[r²SCAN] Heusler SnPd2Lu: absorption of a small sphere in water (400 to 700 nm) = 25 μm²/μm³, absorption of a small sphere in water (700 to 1350 nm) = 6.2 μm²/μm³
[r²SCAN] IrPtGe6S2 (space group P-1): absorption of a small sphere in water (400 to 700 nm) = 10 μm²/μm³, absorption of a small sphere in water (700 to 1350 nm) = 4.7 μm²/μm³
[r²SCAN] Mg5Ag4Ge (space group P4/mmm): absorption of a small sphere in water (400 to 700 nm) = 13 μm²/μm³, absorption of a small sphere in water (700 to 1350 nm) = 2.0 μm²/μm³
[r²SCAN] ordered Hf0.5Zr0.5Ga (space group Amm2, no. 38): absorption of a small sphere in water (400 to 700 nm) = 15 μm²/μm³, absorption of a small sphere in water (700 to 1350 nm) = 7.0 μm²/μm³
[r²SCAN] intermetallic In5Sn (space group C2/m, no. 12): absorption of a small sphere in water (400 to 700 nm) = 5.1 μm²/μm³, absorption of a small sphere in water (700 to 1350 nm) = 1.9 μm²/μm³
[r²SCAN] intermetallic BaSr2Mg2Ga2 (space group R-3m, no. 166): absorption of a small sphere in water (400 to 700 nm) = 23 μm²/μm³, absorption of a small sphere in water (700 to 1350 nm) = 5.4 μm²/μm³
[r²SCAN] intermetallic Mg4AgZn (space group I422, no. 97): absorption of a small sphere in water (400 to 700 nm) = 8.9 μm²/μm³, absorption of a small sphere in water (700 to 1350 nm) = 1.4 μm²/μm³
[r²SCAN] TiNb2Mn (space group I4/mmm): absorption of a small sphere in water (400 to 700 nm) = 9.6 μm²/μm³, absorption of a small sphere in water (700 to 1350 nm) = 3.7 μm²/μm³
[r²SCAN] intermetallic Dy4FeGa12 (space group Im-3m, no. 229): absorption of a small sphere in water (400 to 700 nm) = 11 μm²/μm³, absorption of a small sphere in water (700 to 1350 nm) = 3.7 μm²/μm³
[r²SCAN] intermetallic Zr2AgIn2 (space group C2/m, no. 12): absorption of a small sphere in water (400 to 700 nm) = 13 μm²/μm³, absorption of a small sphere in water (700 to 1350 nm) = 5.0 μm²/μm³
[r²SCAN] intermetallic IrPtSn2 (space group Pmma, no. 51): absorption of a small sphere in water (400 to 700 nm) = 19 μm²/μm³, absorption of a small sphere in water (700 to 1350 nm) = 7.4 μm²/μm³
[r²SCAN] yttrium tin nitride (Y2SnN) (space group P63/mmc, no. 194): absorption of a small sphere in water (400 to 700 nm) = 20 μm²/μm³, absorption of a small sphere in water (700 to 1350 nm) = 5.6 μm²/μm³